Simulation summary

When the transition state of the gas-phase reaction Hf(CH3)2Cp2 + Si(OH)(CH3)(OSiH3)2 → Hf(OSi(CH3)(OSiH3)2)(CH3)2Cp + CpH (singlet path; second reactant: a molecular model of a silanol beside a methyl; surface modeled: a low-k organosilicate) is calculated with ωB97X-D3(BJ), the d(H–C) of the forming bond is 1.41 Å and the Mayer's bond order for the nascent hydrogen-carbon bond is 0.50.

We ran LAK on r2SCAN geometries on an O atom (bonded to 1 In, 1 Ga and 1 Zn; 1.90 Å from the defect) at interstitial H (charge -1; as a hydroxyl; nearest metals Zn at 2.4 Å, Zn at 2.5 Å, Zn at 2.6 Å, In at 3.1 Å and Ga at 3.3 Å) in low-density amorphous structure of InGaZnO$_4$ at 5.24 grams per cubic centimetre (remark: such values missed their lab check; a learned potential made the glass; metals trap two of the electrons, and in HSE06 such forms are almost never as stable as charge +1; includes a lasting rearrangement of the glass) and found that its electric quadrupole coupling constant C_Q of the O-17 nucleus is -3.40 MHz.

When the reaction Hacac → acac* + H* (by O-H scission, opening one of the surface's Si-O bonds; Hacac = acetylacetone (enol)) on methylated a-SiO$_2$ slab modeling SiOCH, bearing 2.8 Si-CH$_3$ groups and 1.4 OH groups per nm² (1.45 nm² cell, gas at 10 Pa) is calculated with transition-state theory on HSE06-D3(BJ)//r2SCAN+rVV10 (remark: r2SCAN+rVV10 missed its lab check on sticking probabilities; a lower path may exist; one patch of a glass that a learned potential made; the slab may have a lower form; with estimated vibrations), the log₁₀ of the net reaction rate per surface site (s⁻¹) at 150 °C, side reactions ignored is -12.5, the log₁₀ of the net reaction rate per surface site (s⁻¹) at 250 °C, side reactions ignored is -10.4, the log₁₀ of the net reaction rate per surface site (s⁻¹) at 350 °C, side reactions ignored is -8.9 and the log₁₀ of the net reaction rate per surface site (s⁻¹) at 450 °C, side reactions ignored is -8.1.

We ran r2SCAN meta-GGA on interstitial O near the interface of amorphous SiO2 on amorphous InGaZnO4 (2.9 Å into the amorphous InGaZnO4 from interface 2, bonded to 2 O + 1 Zn at charge +2, bonded to 1 In + 1 Si + 2 Zn at charge -2) (remark: one site in one model; its depth differs with its charge; the same calculation in HSE06 missed its lab check) and found that its effective electron correlation energy, U_eff, of the defect in charge state +1 is 0.48 eV and its effective electron correlation energy, U_eff, of the defect in charge state 0 is 0.90 eV.

We ran r2SCAN meta-GGA on an O atom (bonded to 1 In and 3 Zn; 3.91 Å from the defect) at an O vacancy (charge +2; the missing O was bonded to 1 In and 3 Zn; nearest metals Zn at 1.9 Å, Zn at 2.1 Å, In at 2.2 Å, Zn at 2.5 Å and Zn at 3.6 Å) in non-crystalline In–Ga–Zn oxide with [In]:[Ga]:[Zn] = 1:1:4 (remark: such values missed their lab check; a learned potential made the glass) and found that its electric quadrupole coupling constant C_Q of the O-17 nucleus is -3.83 MHz and its quadrupolar asymmetry is 0.27.

When ZrF$_4$ + HCl → ZrClF$_3$ + HF (gas-phase protonolysis) is calculated with transition-state theory with Eckart tunneling on PW6B95-D3(BJ)//ωB97X-D3(BJ) (remark: the same calculation in ωB97M-V missed its lab check on rates), the log₁₀ of the second-order rate constant (cm³ molecule⁻¹ s⁻¹) in the infinite-pressure limit at 100 °C is -15.3, the log₁₀ of the second-order rate constant (cm³ molecule⁻¹ s⁻¹) in the infinite-pressure limit at 200 °C is -14.7, the log₁₀ of the second-order rate constant (cm³ molecule⁻¹ s⁻¹) in the infinite-pressure limit at 300 °C is -14.3 and the log₁₀ of the second-order rate constant (cm³ molecule⁻¹ s⁻¹) in the infinite-pressure limit at 400 °C is -14.0.

We ran optB88-vdW//rev-vdW-DF2 on the AlH(CH$_3$)$_2$Cl + ScCl$_2$ → Al(CH$_3$)$_2$Cl + ScHCl$_2$ reaction with all species adsorbed on Al/Sc-terminated Al$_3$Sc(111) (remark: the same calculation in rev-vdW-DF2 missed its lab check; the barrier may be too low, as DFT didn't follow the whole path; a lower minimum lies just before the saddle; the top lies below the separated reactants or products) and found that its E$_a$ relative to separately adsorbed reactants is -0.11 eV.

When interstitial B in 2H-WS2 (space group P63/mmc) is calculated with HSE06 hybrid DFT (remark: a lower state may be missing; a charge may not be stable; this method missed its lab check), the ε(+/0) − E$_v$ is 0.33 eV, the E$_c$ − ε(+/0) is 1.26 eV, the ε(0/−) − E$_v$ is 0.50 eV and the E$_c$ − ε(0/−) is 1.09 eV.

We ran PBEsol ΔSCF on r2SCAN+rVV10 geometries on an N atom (bonded to 2 H, and to Ti of the surface) of intact adsorbed NH2 on TiN(111) slab capped by a complete O plane in place of the next N plane, with one O–H bond per three capping O atoms (coverage 1.08 per nm²) (remark: its lab check passed, but had no case like this; an idealized termination; at best metastable, as a reacted form is lower; a bond of the surface opens; the hole is probably overscreened in this small cell) and found that its N 1s core-electron binding energy (CEBE) from E$_F$ on a scale anchored to one measured line is 398.82 eV and its N 1s core-level shift with respect to the substrate line is 1.38 eV.

When the aqueous cleavage of the Zn-O bond of Zn(OH)(H2O)2-OZn(OH)(H2O)2 (a cluster model of an oxide of In, Ga, Zn or Sn, such as IGZO or ITO) by HO2⁻ (keeping its O-O bond) (3 further explicit waters, etchant at 1 mol/L, a path on which the metal first binds the new group) is calculated with PBE0-D3(BJ)/SMD//B3LYP-D4 (remark: this method missed its lab check; the change with temperature is unreliable; the metal has fewer neighbors than in many solids, so may react far more easily than its film; the metal may hold too few waters; ωB97M-V's barriers on metals are below measured ones; forms with a further bridge, which can be much lower, were left out), the log10 of the Eyring rate constant per bond (s⁻¹) at 80 °C and 1 M etchant is 9.0.

When a Ga atom (neighbours O at 1.82, 1.83 and 1.90 Å; H at 2.20 Å; nearest metal Zn at 2.74 Å; 1.72 Å from the defect) with the most spin in its sphere at an O vacancy holding one H (charge 0; as H on metal; the missing O was bonded to 1 In, 2 Ga and 1 Zn; nearest metals Ga at 1.7 Å, In at 1.8 Å, Ga at 2.1 Å, Zn at 2.6 Å and Zn at 3.6 Å) in non-crystalline In–Ga–Zn oxide with [In]:[Ga]:[Zn] = 1:2:1 is calculated with LAK on r2SCAN geometries (remark: a learned potential made the glass; this form is never the stable one in HSE06), the local s spin magnetization inside the PAW sphere is 0.072 electrons, the spin-up minus spin-down p occupancy of the atom's PAW sphere is 0.098 electrons and the d-orbital spin population in the atom's PAW sphere is 0.013 electrons.

When the reaction HF* → F* + H* on W(110) is calculated with harmonic transition-state theory on r2SCAN+rVV10//rev-vdW-DF2 (remark: the same calculation in rev-vdW-DF2 missed its lab check on barriers), the 200 °C forward rate constant, log10(k/s⁻¹) is 12.3, the 300 °C forward rate constant, log10(k/s⁻¹) is 12.3, the 400 °C forward rate constant, log10(k/s⁻¹) is 12.2, the log10(k$_{rev}$/s⁻¹) at 300 °C, per site at unit coverages is -2.8 and the common logarithm of the reaction probability per molecule striking the surface from the gas at 300 °C is 0.0.

We ran ωB97X-D3(BJ) on gaseous Re(OH)3⁻ (quartet, anion of: trihydroxorhenium) and found that its E$_{ZPE}$ is 1.065 eV, its smallest harmonic wavenumber is 114 cm⁻¹ and its maximum harmonic vibrational wavenumber is 3896 cm⁻¹.

When anatase-type TiO$_2$ containing 1 interstitial H and 1 Ti-site In for every 8 formula units (lowest arrangement found, stress-free, space group Cm, the ideal anatase cell's axes a ≤ b) is calculated with DFT (PBEsol) (remark: the same calculation in r2SCAN+rVV10 missed its lab check), the soft TO mode frequency for E ∥ a is 101 cm⁻¹, the frequency of the b-polarised soft phonon is 57 cm⁻¹, the frequency of the c-polarised soft phonon is 103 cm⁻¹, the soft-mode fraction of the ionic dielectric tensor component ε$_{ion}$,aa is 0.41, the relative weight of the soft mode in the phonon part of the permittivity (E ∥ b) is 0.19 and the ratio of the soft-mode dielectric strength to the ionic permittivity along c is 0.14.

When amorphous In-Sn-Zn oxide (In:Sn:Zn = 4:1:1) is calculated with DD-PBE0 (remark: a learned potential made the glass; not checked against measurements; larger cells give narrower gaps), the theoretical electronic band gap, tail states included is 2.63 eV.

When an O atom (bonded to 3 In; 3.75 Å from the defect) at interstitial H (charge -1; as H on metal; nearest metals In at 1.8 Å, In at 2.3 Å, In at 2.5 Å, In at 2.5 Å and In at 3.2 Å) in In$_2$O$_3$ (amorphous) is calculated with r2SCAN meta-GGA (remark: such values missed their lab check; a learned potential made the glass; usually not the lowest form at this charge), the electric quadrupole coupling constant C_Q of the O-17 nucleus is 4.31 MHz and the quadrupolar asymmetry is 0.44.

When an N atom (bonded to N, and to Al of the surface) of intact adsorbed N2 on bare AlN(10-10) (coverage 1.08 per nm²) is calculated with r2SCAN+rVV10, the N–N bond length is 1.09 Å, the d(N–Al_surf) is 2.13 Å and the z − z(top heavy atom of the adsorbate-free surface) is 1.9 Å.

When BaTiO$_3$ (perovskite, 8 f.u. cell, 1 Sn in place of Ti) (stress-free, space group R3m) is calculated with r2SCAN+rVV10 (remark: not checked against measurements), the maximum oxygen offset with respect to its site in the ideal structure is 0.08 Å.

We ran r2SCAN meta-GGA on an H atom (neighbours Zn at 1.65 Å (which has 3 O), Zn at 1.69 Å (3 O); nearest O at 2.69 and 2.83 Å) at an O vacancy holding one H (charge -1; as H on metal; the missing O was bonded to 1 In, 1 Ga and 2 Zn; nearest metals Zn at 1.9 Å, Zn at 1.9 Å, In at 2.5 Å, Ga at 2.9 Å and In at 3.4 Å) in non-crystalline In–Ga–Zn oxide with [In]:[Ga]:[Zn] = 1:1:2 (remark: such values missed their lab check, which had only other elements; a learned potential made the glass; it may ionize in a larger cell; metals trap two of the electrons, and in HSE06 such forms are almost never as stable as charge +1; includes a lasting rearrangement of the glass) and found that its C_Q (e²qQ/h) of ²H is 0.060 MHz and its quadrupolar asymmetry is 0.55.

When interstitial H in amorphous In-Ga-Zn oxide (In:Ga:Zn = 4:1:1) (174-atom sample no. 2) is calculated with r2SCAN meta-GGA (remark: a learned potential made the glass; not checked against measurements), the average site energy over all O sites, referenced to the lowest-energy configuration found, q = +1 is 0.69 eV and the energy scatter (1σ) over all O sites, charge +1 is 0.31 eV.

We ran HSE06 hybrid DFT on a Ni$_{\mathrm{Ga}}$ center in As1 Ga1 (remark: this method missed its lab check) and found that its highest thermodynamically stable charge state is 0.00 e.

When an O atom (neighbours Ga at 1.89 Å (which has 5 O), Ga at 1.89 Å (3 O), Ga at 1.92 Å (6 O); 2.79 Å from the defect) at interstitial H (charge -1; as H on metal; nearest metals Ga at 1.6 Å, Ga at 2.4 Å, Ga at 2.6 Å, Ga at 2.9 Å and Ga at 2.9 Å) in amorphous Ga2O3 is calculated with LAK ΔSCF on r2SCAN geometries (remark: not checked against measurements; a learned potential made the glass; the structure isn't a minimum in HSE06; usually not the lowest form at this charge; without the cell's charged background, about 0.2 eV higher per unit of positive charge), the O 1s XPS binding energy shift vs. the mean over O atoms in the defect-free film is -0.43 eV.

We ran r2SCAN+rVV10 on the perovskite compound CaZrO$_3$ ((111) film at 0% biaxial strain, space group P21/c, pseudocubic axes a ≤ b ≤ c) (remark: this method missed its lab check; r2SCAN+rVV10 missed a lab check of how strain shifts anatase's soft mode) and found that its soft TO mode frequency for E ∥ a is 85 cm⁻¹, its frequency of the b-polarised soft phonon is 178 cm⁻¹, its frequency of the c-polarised soft phonon is 178 cm⁻¹, its soft-mode fraction of the ionic dielectric tensor component ε$_{ion}$,aa is 0.63, its relative weight of the soft mode in the phonon part of the permittivity (E ∥ b) is 0.14 and its ratio of the soft-mode dielectric strength to the ionic permittivity along c is 0.14.

We ran r2SCAN+rVV10 on the reaction Si-CH3 + H2O → Si-OH + CH4 of one molecule with one Si-CH3 bond in porous carbon-doped oxide (SiCOH) with a methyl-to-silicon ratio of 2:3 (Si$_{27}$C$_{18}$O$_{45}$H$_{54}$ supercell) (at one 1.84 Å bond picked for a low transition state, with the attacked Si bonded to 3 O and 1 C, and the leaving C to 3 H and 1 Si at angles of 110°, 111° and 111° to the bond, in the product) (remark: the glass is a bond-switching model) and found that its d(Si–O) between the attacked atom and the O from the molecule is 1.62 Å.

When a Zn atom (neighbours O at 1.91, 1.95, 1.97 and 2.07 Å; nearest metal Ga at 2.98 Å; 3.6 Å from the defect) at an O vacancy holding one H (charge 0; as H on metal; the missing O was bonded to 2 Ga and 1 Zn; nearest metals Zn at 1.6 Å, Ga at 1.9 Å, Ga at 2.2 Å, Zn at 3.3 Å and Zn at 3.6 Å) in Ga-Zn-O in the amorphous phase (Ga:Zn at. ratio 2:1) is calculated with r2SCAN meta-GGA (remark: not checked against measurements; a learned potential made the glass; the isotropic part lacks core polarization; this form is never the stable one in HSE06), the ⁶⁷Zn isotropic hyperfine parameter A$_{iso}$ is -10.0 MHz, the smallest-magnitude principal value of the ⁶⁷Zn hyperfine tensor is -9.4 MHz, the intermediate-magnitude principal component of the zinc-67 hyperfine interaction is -10.1 MHz and the ⁶⁷Zn HFC tensor principal value of greatest magnitude is -10.6 MHz.

When the gas-phase dissociation Al(NCO)2 → Al(NCO) + NCO is calculated with r2SCAN-D4//ωB97X-D3(BJ) (remark: not checked against measurements), the dissociation energy at 0 K is 3.46 eV.

We ran r2SCAN-D4/SMD//B3LYP-D4 on the aqueous cleavage of the Si-O bond of Si((CH2)3NH2)(OH)2-OSiH3 (a cluster model of a low-k film or a silane's monolayer) by HF with H3O⁺ (3 further explicit waters, etchant at 1 mol/L, its parts already together, an alternative to the lowest path found, associative path) (remark: this method missed its lab check) and found that its Gibbs energy of activation at 25 °C taken as the largest increase from the reactants or any preceding minimum is 56.1 kJ/mol.

When gaseous CoHF2 (name: difluorohydridocobalt) is calculated with CCSD(T)//ωB97X-D3(BJ) (remark: not checked against measurements; spin-contaminated), the ionisation energy (vertical) is 11.16 eV, the adiabatic ionization energy (rearranged cation) is 8.08 eV, the EA_vert is 2.01 eV and the EA_ad is 2.86 eV.

When a Ga atom (with a share of the trapped electrons; neighbours O at 1.85, 1.87 and 1.93 Å; nearest metal Ga at 2.38 Å; 4.27 Å from the defect) at interstitial H (charge -1; as a hydroxyl; nearest metals Ga at 2.2 Å, Ga at 2.4 Å, Zn at 2.4 Å, Zn at 2.6 Å and Zn at 2.7 Å) in amorphous Ga-Zn oxide (Ga:Zn = 1:1) is calculated with r2SCAN ΔSCF (remark: not checked against measurements; a learned potential made the glass; metals trap two of the electrons, and in HSE06 such forms are almost never as stable as charge +1; includes a lasting rearrangement of the glass; without the cell's charged background, about 0.2 eV higher per unit of positive charge), the Ga 2p XPS binding energy shift vs. the mean over Ga atoms in the defect-free film is -0.31 eV.

We ran harmonic transition-state theory on rev-vdW-DF2 on the MoOCl$_4$* + Si* -> MoOCl$_3$* + SiCl* step on the Si-terminated Mo$_5$Si$_3$(110) slab (remark: this method missed its lab check on barriers; a bond is so stretched that an adsorbate may be little more than its pieces) and found that its log10(k$_{rev}$/s⁻¹) at 300 °C, per site at unit coverages is -5.4.

We ran r2SCAN-D4//PBE0-D3(BJ) on the gas-phase reaction MgCp2 + HF → MgCpF + CpH (remark: not checked against measurements; the saddle lies below the separated products; the reactants first form a complex; the barrier from the reactants' complex may be much higher) and found that its single-step enthalpy barrier at 298 K from separated reactants is -42.6 kJ/mol.

We ran LAK on r2SCAN geometries on a Zn atom (neighbours O at 1.95, 1.96 and 1.97 Å; H at 1.75 and 1.85 Å; nearest metal Zn at 3.01 Å; 1.75 Å from the defect) at an O vacancy holding two H (charge +1; as two H on metals; the missing O was bonded to 4 Zn; nearest metals Zn at 1.8 Å, Zn at 1.9 Å, Zn at 1.9 Å, Zn at 2.1 Å and Ga at 3.5 Å) in non-crystalline In–Ga–Zn oxide with [In]:[Ga]:[Zn] = 5:1:6 (remark: a learned potential made the glass; the structure isn't a minimum in HSE06; the isotropic part lacks core polarization; this form is never the stable one in HSE06) and found that its ⁶⁷Zn isotropic hyperfine parameter A$_{iso}$ is -47.0 MHz, its smallest-magnitude principal value of the ⁶⁷Zn hyperfine tensor is -30.5 MHz, its intermediate-magnitude principal component of the zinc-67 hyperfine interaction is -53.6 MHz and its ⁶⁷Zn HFC tensor principal value of greatest magnitude is -56.8 MHz.